{"compound": "capacitor stack at 0 V (film: wurtzite AlN (0001), both electrodes: Ru (0001))", "system": "8 cation planes thick, hcp Ru strained to fit the film, abrupt single-domain model, with 1/3 N removed for each outermost cation at its top interface, polarized toward the top interface, at the interface that the polarization points toward", "method": "r2SCAN+rVV10", "remark": "not checked against measurements; the film reconstructed here", "surface density of contacts between the film's Al and the electrode's Ru [per nm²]": 36.0, "shortest contact distance between film Al and electrode Ru atoms [Å]": 2.57, "average Al–Ru contact length (Al in the film, Ru in the electrode) [Å]": 2.60}